Calculations on the Ge_Ga defect in hexagonal InGaO3 in P6_3/mmc (16.7% Ge) with DFT (PBE) yield a unit-cell edge length a of 3.388 Å, a length of lattice vector c of 12.21 Å, an average of the 5 shortest interatomic distances from the doping site of 1.900 Å and a per-atom volume change ΔV/V0 of 1.090 %.
With DFT (PBEsol), we obtain for the Zr_La defect in rhombohedral KLaO2 in R-3m (14.3% Zr) a unit-cell edge length a of 3.621 Å, a length of lattice vector c of 18.48 Å, an average of the 6 shortest interatomic distances from the doping site of 2.162 Å and a per-atom volume change ΔV/V0 of -3.816 %.
Measurements on ZrIr3 (Pm-3m) find a = 3.943 Å (Cu3Au type). Calculations on L12 ZrIr3 in Pm-3m with DFT (PBE) yield a unit-cell edge length a of 3.978 Å, a density of 17.62 g/cm3, a nearest-neighbor distance averaged over all atoms of 2.813 Å and a minimum distance between any two atoms of 2.813 Å.
With DFT (PBE), we obtain for cubic ordered AlSb0.75P0.25 in P-43m a unit-cell edge length a of 6.045 Å, a density of 3.790 g/cm3, a nearest-neighbor distance averaged over all atoms of 2.541 Å and a mean separation ⟨d⟩ between antimony and its 4 closest neighbors of 2.673 Å.